Computed values

| crystal | space group | functional | Ba 5d partial density of states at the Fermi level per eV per Ba atom | Pt 5d partial density of states at the Fermi level per eV per Pt atom | As 4s partial density of states at the Fermi level per eV per As atom | As 4p partial density of states at the Fermi level per eV per As atom |
|---|---|---|---|---|---|---|
| monoclinic Ba3Pt2As4 | C2/m, No. 12 | r2SCAN+rVV10 | 0.20 | 0.37 | 0.019 | 0.42 |